1. SiO<sub>2</sub>(101) (α-cristobalite, 4.9 single silanols/nm²), band of the Hf-O stretch of OH bonded to Hf (mixed with the bend of OH bonded to Hf; the 2nd highest in wavenumber of 3 such; one mode per cell) at the reacting site before the step Hf-O-H* + ZrCl4 → Hf-O-ZrCl3* + HCl (earlier: HfCl4 binds at O-H and loses Cl as HCl, then H2O replaces the grafted group's Cl with OH, releasing HCl (three times)), lateral cell size 1.6 nm²: rev-vdW-DF2 mean bond distance of the stretching bonds 1.995 Å
2. H–Si(100)(2×1) with one Si–H bond per dimer atom, band of the antisymmetric C-H stretch of CH3 bonded to C (2 modes per cell) at the reacting site after the step Si-H* + Si(nPr)Cl3 → Si-Si(nPr)Cl2* + HCl, lateral cell size 1.2 nm²: DFT-PBEsol (remark: the product may have lower forms) mean bond distance of the stretching bonds 1.104 Å